Computed values

Task: estimate the r²SCAN result for Sc₃GaAl₂N₆ [No. 156].
Answer: softest optical mode frequency at q = 0 (negative if unstable) 76.20 cm-1

Task: estimate the GGA-PBEsol result for LuRhAu₂ [No. 123] (in the unit cell of ScRhAu₂).
Answer: softest optical mode frequency at q = 0 (negative if unstable) 113.4 cm-1

Task: estimate the HSE result for L12 ZrPt₃ (+1.5% biaxial strain parallel to (001), zero out-of-plane strain).
Answer: softest optical mode frequency at q = 0 (negative if unstable) 103.5 cm-1

Q: What does CHGNet 0.3.0 (machine-learned potential) give for Ca2FeAgO6 [R-3] (on the lattice of Sr2FeAgO6)?
A: The softest optical mode frequency at q = 0 (negative if unstable) is 69.95 cm-1.

Task: estimate the rVV10 result for Cu₂SnCl₆ [No. 146] (+3% biaxial strain parallel to (0001), zero out-of-plane strain).
Answer: softest optical mode frequency at q = 0 (negative if unstable) 58.75 cm-1

Task: estimate the r²SCAN result for Ru₂Ga₃ [No. 139] (-0.75% uniaxial strain parallel to [100]).
Answer: softest optical mode frequency at q = 0 (negative if unstable) 110.1 cm-1

Task: estimate the HSE result for Ca₂RhPt₃ [No. 166] (+4.5% [11̄00]/[0001] shear strain).
Answer: softest optical mode frequency at q = 0 (negative if unstable) 74.65 cm-1

Task: estimate the GGA-PBEsol result for VRu₂Zn [No. 123] (under 8 GPa).
Answer: softest optical mode frequency at q = 0 (negative if unstable) 78.79 cm-1

Task: estimate the GGA-PBEsol result for IrNiCu [No. 107] (under 5 GPa).
Answer: softest optical mode frequency at q = 0 (negative if unstable) 149.8 cm-1

Q: What does MACE-MPA-0+D3(BJ) (machine-learned potential) give for CsI2 [C2/m] (+6.75% shear strain between [010] and [100])?
A: The softest optical mode frequency at q = 0 (negative if unstable) is 18.17 cm-1.

Q: What does HSE give for MoIn4 [Im-3m]?
A: The softest optical mode frequency at q = 0 (negative if unstable) is 34.57 cm-1.

Q: What does SevenNet-l3i5+D3(BJ) (machine-learned potential) give for MgZn₃F₈ [No. 71]?
A: The softest optical mode frequency at q = 0 (negative if unstable) is 54.56 cm-1.